- monoclinic gallia, Pb substitutional on Ga (Pb_Ga), charge 0, spin 1/2, on the Ga site with 6 O at a mean 2.00 Å, about Cs symmetry, nucleus: Ga with 6 O at 1.92 to 2.10 Å, 5.49 Å from the atom with the most spin, mean of 2 alike: HSE06 hybrid DFT (remark: this charge is never the stable one) ⁶⁹Ga quadrupole coupling constant 12.9 MHz, asymmetry of the EFG tensor 0.18, Voronoi atomic spin population ρ 0.001 electrons, s-orbital spin population in the atom's PAW sphere 0.001 electrons
- low-cristobalite SiO₂(101) (single-silanol coverage: 4.9 nm⁻²), band of the bend of OH bonded to Si (one mode per cell) at the reacting site after the step Hf-O-H* + Hf(NMe2)4 → Hf-O-Hf(NMe2)3* + HNMe2 (earlier: HfCl4 binds at O-H and loses Cl as HCl, then H2O replaces the grafted group's Cl with OH, releasing HCl (three times)), 1.6 nm² cell: rev-vdW-DF2 (remark: such values missed their lab check in r2SCAN+rVV10; the product may have lower forms) ω_harm 1323 1/cm
- zinc-blende ZnSe [F-43m], Re on Zn's site: r2SCAN with HSE06 band edges (remark: spin-orbit coupling matters here, and is left out; less sure for a partly filled d or f shell; the host's gap may be too narrow) ε(+/2+) − E_v 0.54 eV, E_c − ε(+/2+) 1.88 eV, ε(0/+) − E_v 1.67 eV, E_c − ε(0/+) 0.75 eV
- dissociative electron ionisation of an isolated ZrCl₄(CO) molecule into ZrCl₄⁺, neutral CO and 2 outgoing electrons: CCSD(T)//ωB97X-D3(BJ) (remark: not checked against measurements) thermodynamic energy threshold E_thr at 0 K 11.62 eV
- zinc-blende boron nitride, N interstitial (Nᵢ), charge 0, D2 but nearly D2d symmetry, local vibrational mode: the highest of 2, mainly a stretch of N-N: r2SCAN meta-GGA harmonic vibrational wavenumber 1712 1/cm, harmonic wavenumber after ¹⁴N → ¹⁵N isotopic substitution at the defect N atom 1684 1/cm, vibrational frequency in the harmonic approximation with an N at 1.27 Å from the defect's N labeled as ¹⁵N rather than ¹⁴N 1684 1/cm
- a Ge dangling bond (backed by three O) with added OH near the interface of nitrided GeO2 on Ge(001), 5.1 Å into the amorphous GeO2 from interface 1: HISS (remark: one site in one model; shallow levels aren't counted; a lower structure may be missing) charge state of lowest formation energy over the whole Ge band gap 0.00 e
- beta-trisilicon tetranitride, Os substitutional on Si (Os_Si), charge +2, spin 1, about Cs symmetry, nucleus: N with 2 Si at 1.80 Å and 1 Os at 1.89 Å, 1.89 Å from the atom with the most spin: DD-PBE0 on HSE06 geometries (remark: the ground state is unsure) ¹⁴N Fermi contact hyperfine constant 2.78 MHz, dipolar hyperfine coupling T of ¹⁴N (A∥ = A_iso + 2T) 5.94 MHz, ¹⁴N NQCC 1.48 MHz, Voronoi atomic spin population ρ 0.261 electrons
- cleavage of the Si-C bond in SiF₃-CH₂Cl by aqueous HF, a cluster model for as-deposited and plasma-treated low-k dielectrics, 3 further explicit waters, etchant at 1 mol/L, associative path: PBE0-D3(BJ)/SMD//B3LYP-D4 (remark: this method missed its lab check) relative Gibbs energy of the pre-reactive complex (25 °C, separated reactants as zero) 28.7 kJ/mol, Gibbs energy of the first transition state relative to the separated reactants (Si-F forms, Si-O forms and H transfer, 25 °C) 66.6 kJ/mol, Gibbs energy of the addition intermediate at 25 °C measured from the isolated reactants 35.0 kJ/mol, ΔG_TS2 relative to the free reactants (Si-C breaking with H transfer, T = 25 °C) 133.0 kJ/mol, free energy of the product complex with respect to the isolated reactants at 25 °C -84.4 kJ/mol